[transition-state theory on rev-vdW-DF2//r2SCAN+rVV10] clean (110) facet of Mo, triethylaluminium adsorbed on a full inhibitor layer of butanethiol (bound by BuSH → C4H9S* + ½ H2; 5.9 per nm²), A = 1.54 nm², P = 10 Pa (remark: not checked against measurements; with estimated vibrations): log10 of the equilibrium fractional coverage by the intact molecule at 250 °C, ignoring reactions = -9.6
[transition-state theory on rev-vdW-DF2//r2SCAN+rVV10] non-crystalline SiO₂ with 4.1 surface OH groups per square nanometer, H2O adsorbed on a full inhibitor layer of ethanol (bound by EtOH + OH* → C2H5O* + H2O; 3.4 per nm²), A = 1.45 nm², P = 10 Pa (remark: r2SCAN+rVV10 missed its lab check on layers' densities and losses; one patch of a glass that a learned potential made; the slab has a lower form): log10 of the equilibrium fractional coverage by the intact molecule at 250 °C, ignoring reactions = -7.5
[transition-state theory on r2SCAN+rVV10] amorphous WO₃ with an OH density of 4.1 nm⁻², as a model of native W oxide, bis(dimethylamino)dimethylsilane adsorbed, A = 1.46 nm², P = 10 Pa (remark: not checked against measurements; one patch of a glass that a learned potential made): log10 of the equilibrium fractional coverage by the intact molecule at 250 °C, ignoring reactions = -6.3
[transition-state theory on HSE06-D3(BJ)//r2SCAN+rVV10] amorphous HfO2 with 6.7 OH per nm², butanethiol adsorbed, 1.19 nm² cell, gas at 10 Pa (remark: not checked against measurements; one patch of a glass that a learned potential made): log10 of the equilibrium fractional coverage by the intact molecule at 250 °C, ignoring reactions = -2.4
[transition-state theory on rev-vdW-DF2//r2SCAN+rVV10] bare W(110), ZrCl4 adsorbed on a full inhibitor layer of (dimethylamino)trimethylsilane (bound by SiMe3(NMe2) → SiC5H14N* + ½ H2; 2.0 per nm²), less one molecule per cell,, 1.48 nm² cell, gas at 10 Pa (remark: not checked against measurements; with estimated vibrations): log10 of the equilibrium fractional coverage by the intact molecule at 250 °C, ignoring reactions = 0.0
[transition-state theory on HSE06-D3(BJ)//r2SCAN+rVV10] hydroxylated ZrO₂(-111) in the monoclinic phase, with 4.5 bridging OH/nm², bis(cyclopentadienyl)dihydridomolybdenum adsorbed, A = 1.33 nm², P = 10 Pa (remark: not checked against measurements; includes a rearrangement of the surface): log10 of the equilibrium fractional coverage by the intact molecule at 250 °C, ignoring reactions = -2.5
[transition-state theory on HSE06-D3(BJ)//r2SCAN+rVV10] amorphous Si3N4 with 4.3 NH2 and 4.3 NH per nm², Mo(CO)6 adsorbed on a full inhibitor layer of acetic acid (bound by AcOH + NH2* → C2H3O2* + NH3; 4.3 per nm²), 1.16 nm² cell, gas at 10 Pa (remark: not checked against measurements; one patch of a glass that a learned potential made; the slab has a lower form; with estimated vibrations): log10 of the equilibrium fractional coverage by the intact molecule at 250 °C, ignoring reactions = -7.2
[transition-state theory on optB88-vdW//r2SCAN+rVV10] clean TiN(100), (1-ethyl-1,4-cyclohexadiene)(ethylbenzene)ruthenium adsorbed on a full inhibitor layer of ethanol (bound by EtOH → C2H5O* + ½ H2; 6.7 per nm²), A = 1.78 nm², P = 10 Pa (remark: not checked against measurements; its electronic state is in doubt; with estimated vibrations): log10 of the equilibrium fractional coverage by the intact molecule at 250 °C, ignoring reactions = -8.3
[transition-state theory on r2SCAN+rVV10] non-crystalline Al₂O₃ with 7.2 surface OH groups per square nanometer, MoO2Br2 adsorbed, A = 1.11 nm², P = 10 Pa (remark: not checked against measurements; includes a surface proton's move; one patch of a glass that a learned potential made; the slab has a lower form): log10 of the equilibrium fractional coverage by the intact molecule at 250 °C, ignoring reactions = 0.0
[transition-state theory on rev-vdW-DF2//r2SCAN+rVV10] clean (001) surface of C54-TiSi₂, HfCl4 adsorbed on a full inhibitor layer of 3-hexyne (bound by hexyne → C6H9* + H*; 2.6 per nm²), less one molecule per cell,, A = 1.57 nm², P = 10 Pa (remark: not checked against measurements; the slab has a lower form; with estimated vibrations): log10 of the equilibrium fractional coverage by the intact molecule at 250 °C, ignoring reactions = 0.0
[transition-state theory on optB88-vdW//r2SCAN+rVV10] clean (111) facet of Cu, tricarbonyl(trimethylenemethane)ruthenium adsorbed on a full inhibitor layer of methanesulfonic acid (bound by MeSO3H → CH3SO3* + ½ H2; 5.4 per nm²), A = 1.48 nm², P = 10 Pa (remark: not checked against measurements; the reference layer relaxed to a lower form; with estimated vibrations): log10 of the equilibrium fractional coverage by the intact molecule at 250 °C, ignoring reactions = -8.7
[transition-state theory on r2SCAN+rVV10] bare Pt(111), tetrakis(dimethylamido)hafnium adsorbed on a full inhibitor layer of trimethoxy(propyl)silane (bound by Si(nPr)(OMe)3 → SiC6H15O3* + ½ H2; 1.8 per nm²), less one molecule per cell,, 1.67 nm² cell, gas at 10 Pa (remark: not checked against measurements; with estimated vibrations): log10 of the equilibrium fractional coverage by the intact molecule at 250 °C, ignoring reactions = 0.0
[transition-state theory on optB88-vdW//r2SCAN+rVV10] bare Ru(0001), dichlorobis(cyclopentadienyl)hafnium adsorbed on a full inhibitor layer of aniline (bound by aniline → C6H6N* + ½ H2; 1.9 per nm²), 1.57 nm² cell, gas at 10 Pa (remark: not checked against measurements; with estimated vibrations): log10 of the equilibrium fractional coverage by the intact molecule at 250 °C, ignoring reactions = -3.5
[transition-state theory on HSE06-D3(BJ)//r2SCAN+rVV10] wurtzite CoO(0001) with 5.7 bridging OH per nm² (a model of cobalt's native oxide), carrying the product of MoCl5 → MoCl4* + Cl*, H2 adsorbed, A = 1.40 nm², P = 10 Pa (remark: not checked against measurements; the precursor's own reaction is doubtful): log10 of the equilibrium fractional coverage by the intact molecule at 250 °C, ignoring reactions = -11.5